First-principles data

With r2SCAN, we obtain for a neutral calcium monovacancy in ZnCaO2 in Pnma (32 atoms/cell) an average outward displacement of the defect's nearest neighbors of 0.153 Å and a max. displacement of host atoms of 0.328 Å.

Calculations on a neutral tungsten monovacancy (site 2 of 3) in W3VN4 in Pmm2 (32 atoms/cell) with r2SCAN yield an average outward displacement of the defect's nearest neighbors of 0.065 Å and a max. displacement of host atoms of 0.097 Å.